Simulation summary

crystal & system & functional & remark & result \\
\hline
pristine copper (111) substrate & surface Cu atom (bonded to H and 9 Cu, and to Si of the adsorbate; 0.1 Å above the adsorbate-free surface's top heavy atom; one of 2 alike) beside reacted Si2H6 (split into 2 × SiH3 (on Cu)), adsorbed at a surface density of 1.14 × 10¹⁴ per cm² & r2SCAN on r2SCAN+rVV10 geometries & other products may be lower & atoms-in-molecules (AIM) charge on Cu in the ground state 0.05 e; QTAIM charge of Cu in the presence of the core hole, including the hole's charge 0.56 e \\
Ga_Sn in free-standing monolayer 1T-SnS2 & - & dielectric-dependent range-separated hybrid r2SCAN & such values missed their lab check & (+/−) charge transition level above the VBM 1.58 eV; (+/−) charge transition level below the CBM 2.00 eV; charge-state transition energy E(+1/-1) on the absolute vacuum scale -6.45 eV \\
native copper oxide modeled as Cu2O(100) with 5.6 bridging OH nm⁻² & reaction RuCp2 → C10H9Ru* + H* (by C-H scission; RuCp2 = bis(cyclopentadienyl)ruthenium), surface cell area 1.43 nm², p = 10 Pa & transition-state theory on r2SCAN+rVV10 & this method missed its lab check on sticking probabilities; a higher saddle may lie on the way & lg(A/s⁻¹) for the forward reaction of the adsorbed reactant, T = 250 °C 13.0; base-10 logarithm of the unimolecular rate constant from the adsorbed state in s⁻¹ at 250 °C -1.6 \\
amorphous phase of SiO2 & one HF molecule & transition-state theory on r2SCAN+rVV10 & not checked against measurements; a learned potential made the glass; may hold only below about 10^4 Pa; uncertain by an order of magnitude or more; a real film may be far more permeable; in some cells a lower path may be missing, or one of the path's saddles is unconfirmed, so the barrier may be too low & log10 permeability in mol/(m s Pa) at 25 °C (dilute-gas limit, median of 5 cells) -15.4 \\
reaction SiOCH(CH3)2* → CH3CH(CH3)O* + Si* on Si-terminated C49-TiSi2(021) (axes a < c < b) & - & r2SCAN+rVV10//rev-vdW-DF2 & not checked against measurements & ΔEr (each adsorbed species calculated separately) -0.29 eV \\
the gas-phase protolysis ZrCl4 + H2O2 → Zr(OOH)Cl3 + HCl & - & ωB97X-D3(BJ) & - & entropy of activation at 298 K and 1 bar (singlet pathway, from separated reactants) -158.9 J/(mol K); ZPE correction to the singlet barrier height measured from the isolated reactants -6.4 kJ/mol \\
dangling bond of N3≡Ga• type near the SiO2 interface with both polar faces of GaN & 0.7 Å into the GaN from interface 1, the Ga face, (0001), of GaN against SiO2, total charge 0, reaction: Ga-H + HF → Ga-F + H2 & r2SCAN + harmonic transition-state theory & one path at one site in one model; the H2 is bound to the site; an end point may not be fully relaxed; more than one step, with one saddle converged; only H's modes are counted, with one too many at the saddle; no tunnelling; not checked against measurements & KIE (kH/kD) of the forward reaction at 125 °C 1.1; KIE (kH/kD) of the forward reaction at 400 °C 1.0 \\
an isolated pair of neutral Ga and Ir atoms & lowest electronic state found, the interaction energy over the bare nuclei's repulsion & scalar-relativistic r2SCAN & not checked against measurements & Coulomb screening factor for atoms 0.8 Å apart 0.0110; Coulomb screening factor for atoms 0.9 Å apart 0.00748 \\